Simulation summary

PBEsol on r²SCAN+rVV10 geometries gives a polar Pca2_1 Hf0.5Zr0.5O2(001) slab between the (111) faces of two molybdenum electrodes shorted together (8 cation layers thick, ordered alloy, bcc Mo strained to match the film, abrupt interfaces, single domain, polarization referenced to cubic fluorite) (remark: the same calculation in HSE06 missed its lab check; the electrode is strained by up to 6.3%; an electrode reconstructed) an electron injection barrier at the electrode from which the polarization points away of 1.07 eV, an electron barrier height for polarization directed toward the interface of 2.10 eV and a hole Schottky barrier height with polarization pointing toward the interface of 1.96 eV.
ωB97M-V/SMD//B3LYP-D4 predicts that Ge–Si bond scission in aqueous GeH3-SiH3, a molecular model of SiGe, by H2O with the aid of H3PO4 (explicit solvation by 3 extra waters, 1 molar etchant, direct channel, not via an adduct) (remark: this method missed its lab check) has a reactant-complex free energy at 25 °C, referenced to the free reactants of 27.9 kJ/mol, a Gibbs free energy of the transition state (Ge–O formation, Ge–Si cleavage, 2 H transfers) relative to the separated reactants at 25 °C of 194.0 kJ/mol and a Gibbs free energy change from the separated reactants to the product complex at 25 °C of 24.9 kJ/mol.
r²SCAN gives an O atom (bonded to 2 In and 1 Ga; 2.92 Å from the defect) at an O vacancy holding one H (charge +1; as H on metal; the missing O was bonded to 2 In, 1 Ga and 1 Zn; nearest metals Ga at 1.6 Å, Zn at 2.1 Å, In at 2.4 Å, In at 2.5 Å and Ga at 3.2 Å) in amorphous In-Ga-Zn oxide (In:Ga:Zn = 4:1:1) (remark: not checked against measurements; a learned potential made the glass; without the cell's charged background, about 0.2 eV higher per unit of positive charge; with the core hole its sign may differ) an initial-state O 1s core-level shift (CLS) from the mean O binding energy in the defect-free film of 0.19 eV and a defect-induced initial-state shift in the O 1s binding energy of the same atom of 0.08 eV.
HSE06 (relaxed in HSE06) predicts that O interstitial in an amorphous In-Zn mixed oxide (In:Zn = 1:3 by moles of metal) (at a site where it rests at charge 0 as a peroxide ion, with O bonded to Zn at 2.01 Å, Zn at 2.09 Å, In at 2.21 Å, and O bonded to Zn at 1.97 Å, In at 2.15 Å) (remark: a learned potential made the glass; not checked against measurements, and a related check on crystals missed; one site in one model) has a transition level ε(0/−) measured down from the CBM of 0.04 eV, a transition level ε(−/2−) measured down from the CBM of 0.90 eV, a transition level ε(0/2−) measured from the VBM of 1.71 eV, a transition level ε(0/−) measured from the VBM of 2.15 eV and a transition level ε(−/2−) measured from the VBM of 1.28 eV.
BEEF-vdW on rev-vdW-DF2 geometries gives an ordered monolayer of the sulfonic acid C8H18O3S (R-SO3H → RSO3* + H*, R = octyl, H* on a surface anion) on bare tetragonal SrTiO3(001), SrO-ended (remark: this kind of calculation missed its lab check) a grafting density giving the lowest per-molecule energy (of 2.2, 3.3 and 4.95) of 2.20 molecules/nm².
HSE06-D3(BJ)//r²SCAN+rVV10 predicts that the etch step *Zn + *OH + HF(g) + H2O(g) → *Zn-F + H2O(g) + H2O(g) (HF turning OH into H2O, with H2O as the proton's relay) on hydroxylated wurtzite ZnO(10-10), with 3.0 terminal OH, 3.0 bridging OH and 3.0 H2O per nm² (1.34 nm² surface cell) has a calculated pre-reaction bandgap of the thin slab with surface states of 3.11 eV, a slab HOMO energy vs. vacuum before the reaction step of -6.80 eV, a lowest unoccupied level of the slab relative to the vacuum level before reaction of -3.69 eV, a calculated electronic gap of the thin slab model at the TS geometry, counting surface states of 3.11 eV, a calculated post-step slab gap (thin slab, incl. surface states, free of gaseous products) of 3.11 eV and a position of the slab's highest occupied electronic level after the step and loss of any gaseous product (vacuum level set to zero) of -7.08 eV.
HSE06 predicts that Na on a lattice site (NaC) in C [Fd-3m, no. 227] (total magnetic moment 3 μB for q = 0 and 2 μB for q = -1) (remark: the spin is unsure; such values missed their lab check) has a reorganisation energy λ for q = 0, starting at the q = -1 equilibrium geometry of 0.09 eV, a Huang–Rhys factor for lattice relaxation after the charge-state change -1 → 0, evaluated in charge state 0 of 3.1, an effective phonon energy ħΩ in charge state 0, along the 0/-1 configuration coordinate of 30 meV, a reorganisation energy λ for q = -1, starting at the q = 0 equilibrium geometry of 0.12 eV, a Huang–Rhys factor for lattice relaxation after the charge-state change 0 → -1, evaluated in charge state -1 of 3.3 and an effective phonon energy ħΩ in charge state -1, along the 0/-1 configuration coordinate of 37 meV.
HISS predicts that Pd replacing Ga (PdGa) in β-Ga2O3 (Ga site with O coordination number 6 and average bond distance 2.00 Å, supercell moment 1 μB for charge 0, 2 μB for charge -1) has a configuration coordinate displacement ΔQ for the 0/-1 transition of 2.08 amu^½ Å and a max. atomic displacement, 0/-1 of 0.20 angstrom.
HSE06 on r²SCAN geometries gives an O atom (bonded to 2 In and 2 Zn; 3.24 Å from the defect) at interstitial H (charge -1; as a hydroxyl; nearest metals Ga at 2.3 Å, Zn at 2.4 Å, Zn at 2.5 Å, Zn at 2.6 Å and In at 2.6 Å) in amorphous InGaZnO4 (cooled at 3 K/ps) (remark: such values missed their lab check; a learned potential made the glass; it may ionize in a larger cell; metals trap two of the electrons, and in HSE06 such forms are almost never as stable as charge +1) a NQCC C_Q for ¹⁷O of 2.36 MHz.
r²SCAN gives an O atom (bonded to 2 Ga and 1 Zn; 2.82 Å from the defect) at an O vacancy holding one H (charge -1; as H on metal; the missing O was bonded to 3 Ga; nearest metals Ga at 1.5 Å, Ga at 1.9 Å, Ga at 2.0 Å, Zn at 2.5 Å and Zn at 3.4 Å) in a-GaZnO (Ga:Zn = 1:2) (remark: such values missed their lab check; a learned potential made the glass; it may ionize in a larger cell; metals trap two of the electrons, and in HSE06 such forms are almost never as stable as charge +1; the sign means little, as η is near 1) a NQCC C_Q for ¹⁷O of 5.31 MHz and an EFG asymmetry parameter η of 0.95.
r²SCAN+rVV10 gives the band of the rock of CH3 bonded to Ga (the higher in wavenumber of 2 such; 2 modes per cell) at the reacting site after the step Hf-O-H* + GaMe3 → Hf-O-GaMe2* + CH4 (earlier: HfCl4 binds at O-H and loses Cl as HCl, then H2O replaces the grafted group's Cl with OH, releasing HCl (three times)) on α-cristobalite SiO2(101) surface with 4.9 single silanol groups per nm² (cell area 1.6 nm²) (remark: not checked against measurements; the product may have lower forms) an integrated IR absorption intensity per cell, polarised along the surface normal of 30 km/mol.
PBEsol ΔSCF on r²SCAN geometries predicts that the Mg–Cl complex (MgZr–ClO) in m-ZrO2 (charge +3, on the O site with 3 Zr at 2.05 to 2.16 Å, atom: O with 1 Cl at 1.65 Å, 1 Mg at 2.18 Å and 2 Zr at 2.28 to 2.72 Å, 1.7 Å from the defect) (remark: such values missed their lab check; less sure, as charge may have moved towards the hole) has a ΔEB(O 1s) relative to the same site in the perfect lattice of 2.83 eV and an O 1s core-level binding energy shift relative to the average over O sites in the perfect crystal of 2.60 eV.